Computed values

| Formula | Case | Method | Remark | Electron affinity (from the bulk band edge, mean of both faces) [eV] |
|---|---|---|---|---|
| Pbcn HfO₂ (100) slab in vacuum (6 cation layers) | reference cell for hkl: 4.9 × 5.7 × 5.2 Å, adsorbate loading per face: 2 H₂O per 30 Å² | HSE06 on r2SCAN+rVV10 geometries | not checked against measurements; sensitive to the arrangement of H; the k-mesh can miss a band edge | 1.85 |